At the PBEsol level, YNiHgSi₂ (yttrium nickel mercury silicide) [I-4m2, no. 119] shows an elastic stiffness constant C33 of 211.3 GPa, an elastic stiffness constant C44 of 63.95 GPa, a Poisson's ratio (Voigt–Reuss–Hill average) of 0.304, a longitudinal wave speed c_L in a polycrystal of 4.944 km/s, a polycrystalline shear wave velocity of 2.622 km/s and a Debye temperature Θ_D from the average sound velocity of 339.9 K.
According to LDA, YGaGe2 [P4/mmm] has an elastic stiffness constant C33 of 116.0 GPa, an elastic stiffness constant C44 of 45.81 GPa, a Poisson's ratio (Voigt–Reuss–Hill average) of 0.303, a longitudinal wave speed c_L in a polycrystal of 4.458 km/s, a polycrystalline shear wave velocity of 2.368 km/s and a Debye temperature Θ_D from the average sound velocity of 297.5 K.